Simulation summary

When Be on Si's site in alpha-quartz SiO2 (space group P3221) (charge -1, spin 1/2, about C1 symmetry) is calculated with r2SCAN on HSE06 geometries, the net spin magnetization summed over all Be sites is -0.01 electrons, the net spin magnetization summed over all O sites is 1.00 electrons and the net spin magnetization summed over all Si sites is 0.01 electrons.